Calculated properties

When trigonal ordered Si0.5Sn0.5 [P-3m1] is calculated with PW91, the electronic density of states near the Fermi level (within about 0.2 eV) is 0.301 states/eV per atom.
When trigonal AuPt2 [P-3m1] is calculated with PBE, the electronic density of states near the Fermi level (within about 0.2 eV) is 1.215 states/eV per atom and the average Fermi velocity is 3.966 10⁵ m/s.